Computed values

a Ge dangling bond (backed by two Ge and one O) near the interface of Al2O3 on Ge(001), 0.3 Å into the Ge from interface 2, the lower (001) face of Ge against Al2O3, total charge 0, reaction: Ge-H + H′2 → Ge-H′ + HH′; r²SCAN (remark: one path at one site in one model; more than one step, with one saddle converged; not checked against measurements); relative energy of the transition structure (zero: neutral passivated defect alone + gaseous H2): 1.97 eV